Calculated properties

scalar-relativistic ωB97M-V gives an isolated pair of neutral Lu and Re atoms (lowest electronic state found, head-on collision, by centre-of-mass energy) (remark: not checked against measurements) a distance of closest approach (at 300 eV) of 0.971 Å, a distance of closest approach (at 1000 eV) of 0.751 Å and a distance of closest approach (at 3000 eV) of 0.574 Å.
scalar-relativistic CCSD(T) gives an isolated P⁰–Fe⁰ atom pair (lowest state found, head-on (180° c.m. scattering), c.m. energies) (remark: not checked against measurements; a point of its curve is missing) a distance of closest approach (at 10 eV) of 1.349 Å.